First-principles data

According to SevenNet-l3i5 (machine-learned potential), trigonal WSiC2 in P3m1 has an elastic constant C44 of 14.18 GPa. According to Stillinger-Weber (force field), trigonal Hg2Cd4Se3Te3 in P3m1 has an elastic constant C44 of 19.36 GPa, a Poisson's ratio (Hill average) of 0.303, a longitudinal speed of sound in a polycrystal of 3.377 km/s, a transverse speed of sound in a polycrystal of 1.794 km/s and an elastic Debye temperature of 190.5 K. According to PBEsol, GaAlAsSb in R3m (remark: doubtful) has an elastic constant C44 of 28.66 GPa, a Poisson's ratio (Hill average) of 0.276, a Vickers hardness (empirical estimate) of 4.637 GPa, a longitudinal speed of sound in a polycrystal of 4.601 km/s, a transverse speed of sound in a polycrystal of 2.559 km/s and an elastic Debye temperature of 286.5 K. At the PET-OMat-S (machine-learned potential) level, Li2TaSbO6 in R-3 shows an elastic constant C44 of 123.3 GPa, a Poisson's ratio (Hill average) of 0.217, a longitudinal speed of sound in a polycrystal of 6.625 km/s, a transverse speed of sound in a polycrystal of 3.984 km/s and an elastic Debye temperature of 593.6 K.